Q: What does r²SCAN give for Sc3RhNi2 in P4/mmm?
A: The average DOS within approximately ±0.2 eV of the Fermi level is 0.557 states/eV per atom, the intraband plasma frequency ωp (isotropic average) is 5.453 eV, the Drude plasma frequency for light polarized in the basal plane is 5.102 eV, the Drude plasma frequency for light polarized along c is 6.095 eV, the directionally averaged resistivity–mean free path product is 9.940 10⁻¹⁶ Ω m² and the resistivity–mean free path product in the basal plane is 10.84 10⁻¹⁶ Ω m².

Q: What does rMS-RPBEl give for In4GaPSb4 in R3m?
A: The average DOS within approximately ±0.2 eV of the Fermi level is 0.044 states/eV per atom.

Q: What does GGA-PBEsol give for Ti3IrRhIn3 in P-6 (remark: doubtful: the average over energy may be far from the value at the Fermi level itself, and can even change the other way)?
A: The average DOS within approximately ±0.2 eV of the Fermi level is 0.510 states/eV per atom.

Task: estimate the HSEsol result for HfOsP in P-62m (on the lattice of TiOsP).
Answer: average DOS within approximately ±0.2 eV of the Fermi level 0.430 states/eV per atom

Q: What does rMS-RPBEl give for Pd2CuSn4 in R-3m?
A: The average DOS within approximately ±0.2 eV of the Fermi level is 0.361 states/eV per atom.

Task: estimate the SCAN result for Au4CuAl in Cmmm.
Answer: average DOS within approximately ±0.2 eV of the Fermi level 0.298 states/eV per atom

Q: What does GGA-PBEsol give for MoCu3 in P4/mmm?
A: The average DOS within approximately ±0.2 eV of the Fermi level is 0.498 states/eV per atom, the mean carrier speed at the Fermi energy is 5.358 10⁵ m/s, the intraband plasma frequency ωp (isotropic average) is 6.605 eV, the Drude plasma frequency for light polarized in the basal plane is 7.449 eV, the Drude plasma frequency for light polarized along c is 4.464 eV and the directionally averaged resistivity–mean free path product is 8.185 10⁻¹⁶ Ω m².

Task: estimate the GGA-PBEsol result for CuTlTe2 in I-42d (-1% biaxial strain in the (001) plane).
Answer: average DOS within approximately ±0.2 eV of the Fermi level 0.119 states/eV per atom, elastic strain energy 0.955 meV atom⁻¹ and ⟨σ∥⟩ (tension positive) -0.519 GPa